- Ca4SiN4 in No. 14, T = 300 K: DFT-r2SCAN lattice thermal conductivity (a) 4.2 W/(m K), lattice thermal conductivity (b) 3.2 W/(m K), lattice thermal conductivity (c) 2.9 W/(m K)
- Er2O2(CN2) in No. 164, T = 300 K: DFT-r2SCAN lattice thermal conductivity 8.6 W/(m K), isotopically pure lattice thermal conductivity 8.7 W/(m K), lattice thermal conductivity in 100 nm grains 6.2 W/(m K), lattice thermal diffusivity 3.9 mm²/s, isochoric heat capacity 2.23 MJ/(m³ K), heat capacity weighted anharmonic linewidth percent of frequency 1.8
- Ba2ZnSbAs in P21/m, at 300 K: r²SCAN+rVV10 lattice thermal conductivity 1.3 W/(m K), isotopically pure lattice thermal conductivity 1.3 W/(m K), lattice thermal conductivity in 100 nm grains 1.0 W/(m K), lattice thermal diffusivity 1.1 mm²/s, isochoric heat capacity 1.17 MJ/(m³ K), heat capacity weighted anharmonic linewidth percent of frequency 2.0
- NaSmGeO4 in No. 62, T = 600 K: DFT-r2SCAN lattice thermal conductivity (a) 1.7 W/(m K), lattice thermal conductivity (b) 2.3 W/(m K), lattice thermal conductivity (c) 1.8 W/(m K)
- barium strontium fluoride (Ba2SrF6) in No. 71, T = 300 K: DFT-r2SCAN lattice thermal conductivity 4.8 W/(m K), isotopically pure lattice thermal conductivity 4.8 W/(m K), lattice thermal conductivity in 100 nm grains 3.2 W/(m K), lattice thermal diffusivity 2.3 mm²/s, isochoric heat capacity 2.06 MJ/(m³ K), heat capacity weighted anharmonic linewidth percent of frequency 3.1
- calcium aluminum sulfide (CaAl2S4) in No. 62, T = 300 K: DFT-r2SCAN lattice thermal conductivity (a) 3.1 W/(m K), lattice thermal conductivity (b) 3.8 W/(m K), lattice thermal conductivity (c) 4.4 W/(m K)
- iron oxide (Fe12O13) in No. 1, T = 600 K: r²SCAN+U lattice thermal conductivity 2.5 W/(m K), isotopically pure lattice thermal conductivity 2.5 W/(m K), lattice thermal conductivity in 100 nm grains 2.3 W/(m K), lattice thermal diffusivity 0.67 mm²/s, isochoric heat capacity 3.78 MJ/(m³ K), heat capacity weighted anharmonic linewidth percent of frequency 8.0
- Sr2Ca2As2O in No. 139, T = 600 K: r²SCAN+rVV10 lattice thermal conductivity (a) 2.2 W/(m K), lattice thermal conductivity (b) 2.2 W/(m K), lattice thermal conductivity (c) 1.6 W/(m K)